formula  system  functional  remark  log10(θ) at adsorption-desorption equilibrium for the intact molecule, 250 °C, reactions ignored
bare tungsten(110)  (cyclopentadienyl)tris(dimethylamido)hafnium adsorbed on a full inhibitor layer of 2,2,6,6-tetramethyl-3,5-heptanedione (enol) (bound by Hthd → C11H19O2* + ½ H2; 1.3 per nm²), less one molecule per cell,, 1.48 nm² surface unit cell, gas-phase pressure of 10 Pa  transition-state theory on r2SCAN+rVV10  not checked against measurements; with estimated vibrations  0.0
a-SiO2 with a surface OH coverage of 4.1 per nm²  acetone adsorbed, 1.45 nm² surface unit cell, gas-phase pressure of 10 Pa  transition-state theory on optB88-vdW//r2SCAN+rVV10  not checked against measurements; one patch of a glass that a learned potential made; the slab has a lower form  -1.6
β-Si3N4(0001) with 6.0 OH/nm² and 6.0 NH/nm²  pyridine adsorbed, 1.50 nm² surface unit cell, gas-phase pressure of 10 Pa  transition-state theory on HSE06-D3(BJ)//r2SCAN+rVV10  not checked against measurements; the slab has a lower form  -4.9
bare Ru(0001)  tricarbonyl(trimethylenemethane)ruthenium adsorbed on a full inhibitor layer of butanethiol (bound by BuSH → C4H9S* + ½ H2; 5.7 per nm²), less one molecule per cell,, 1.57 nm² cell, gas at 10 Pa  transition-state theory on optB88-vdW//r2SCAN+rVV10  not checked against measurements; the adsorbed precursor has a lower state, perhaps behind a barrier; with estimated vibrations  -7.8
a-HfO2 with a surface OH coverage of 6.7 per nm²  (cyclopentadienyl)tris(dimethylamido)hafnium adsorbed on a full inhibitor layer of 2,2,6,6-tetramethyl-3,5-heptanedione (enol) (bound by Hthd + OH* → C11H19O2* + H2O; 1.7 per nm²), less one molecule per cell,, 1.19 nm² surface unit cell, gas-phase pressure of 10 Pa  transition-state theory on r2SCAN+rVV10  not checked against measurements; one patch of a glass that a learned potential made; with estimated vibrations  -5.2
bare molybdenum(110)  tricarbonyl(trimethylenemethane)ruthenium adsorbed on a full inhibitor layer of acetic acid (bound by AcOH → C2H3O* + O* + ½ H2; 3.9 per nm²), less one molecule per cell,, 1.54 nm² surface unit cell, gas-phase pressure of 10 Pa  transition-state theory on r2SCAN+rVV10  not checked against measurements; it binds more strongly between the inhibitors; rates may be too high at low temperature; with estimated vibrations  -7.4
amorphous Al2O3 with 7.2 OH per nm²  bis(cyclopentadienyl)dihydridomolybdenum adsorbed on a full inhibitor layer of acetic acid (bound by AcOH + OH* → C2H3O2* + H2O; 5.4 per nm²), less one molecule per cell,, 1.11 nm² cell, gas at 10 Pa  transition-state theory on r2SCAN+rVV10  not checked against measurements; one patch of a glass that a learned potential made; the reference layer relaxed to a lower form; the slab has a lower form; with estimated vibrations  -6.3
bare TiN(100) slab  bis(cyclopentadienyl)ruthenium adsorbed on a full inhibitor layer of acetylacetone (enol) (bound by Hacac → C5H7O2* + ½ H2; 3.4 per nm²), 1.78 nm² surface unit cell, gas-phase pressure of 10 Pa  transition-state theory on optB88-vdW//r2SCAN+rVV10  not checked against measurements; with estimated vibrations  -6.3